## Si0.5Ge0.5(100)-(2×1), with one H on each dimer atom, band of the Si-H stretch of SiH bonded to three Ge (mixed with the Si-H stretch of SiH bonded to two Ge and Si; one mode per cell) at the reacting site before the step Si-H* + Hf(NMe2)4 → Si-Hf(NMe2)3* + HNMe2, 1.2 nm² cell
rev-vdW-DF2 results
remark: not checked against measurements; one random arrangement of the alloy
IIR per cell (E ⊥ surface): 5.9 km/mol

## Ca3Hg2 (space group P4/mbm), r2SCAN structure
DFT-r2SCAN results
ρ₀λ product along a (constant mean free path approximation): 17.2 ×10⁻¹⁶ Ω m²
ρ₀λ product along c (constant mean free path approximation): 14.5 ×10⁻¹⁶ Ω m²
product of bulk resistivity and electron mean free path ρ0λ (constant λ, conductivity averaged over directions): 16.2 ×10⁻¹⁶ Ω m²